Computed values

At the HSE06 hybrid DFT level, a Mn_Ga-Zn_Ga pair in GaN (charge +1, spin 1, about Cs symmetry, nucleus: Zn with 4 N at 1.99 to 2.18 Å, part of the defect, 3.24 Å from the atom with the most spin) shows a quadrupole coupling eQVzz/h of ⁶⁷Zn of 30.7 MHz, a field-gradient asymmetry η of 0.09, a net spin on the atom (in its Voronoi cell) of 0.004 electrons, a net s spin on the atom (in its PAW sphere) of 0.002 electrons, a net p spin on the atom (in its PAW sphere) of 0.003 electrons and a net d spin on the atom (in its PAW sphere) of -0.002 electrons.
At the DD-PBE0 on HSE06 geometries level, a Zn_Al-Zn_Al pair in α-Al₂O₃ [R3̄c] (charge +1, spin 3/2, about C1 symmetry, nucleus: Zn with 6 O at 1.92 to 2.08 Å, part of the defect, 1.99 Å from the atom with the most spin) (remark: the ground state is unsure) shows a quadrupole coupling eQVzz/h of ⁶⁷Zn of -18.2 MHz and a net spin on the atom (in its Voronoi cell) of 0.131 electrons.
At the HSE06 hybrid DFT level, vanadium (V, which isn't a vacancy) on Zn's site in wurtzite ZnO [P63mc] (charge +1, spin 1, about C3v symmetry, nucleus: Zn with 4 O at 1.95 to 2.04 Å, 3.22 Å from the atom with the most spin, mean of 3 alike) shows a quadrupole coupling eQVzz/h of ⁶⁷Zn of 13.7 MHz, a field-gradient asymmetry η of 0.26, a net spin on the atom (in its Voronoi cell) of 0.002 electrons, a net s spin on the atom (in its PAW sphere) of 0.001 electrons and a net p spin on the atom (in its PAW sphere) of 0.001 electrons.
At the r2SCAN on HSE06 geometries level, Zn on Ga's site next to a vacancy of O in InGaZnO4 [P2/m] (Ga and Zn ordered in rows, charge 0, spin 1/2, on the O site with 2 Ga and 2 Zn at a mean 1.99 Å, about Cs symmetry, nucleus: Zn with 4 O at 1.97 to 2.21 Å, with the most spin, mean of 2 alike) (remark: this charge is never the stable one) shows a quadrupole coupling eQVzz/h of ⁶⁷Zn of 26.8 MHz and a net spin on the atom (in its Voronoi cell) of 0.202 electrons.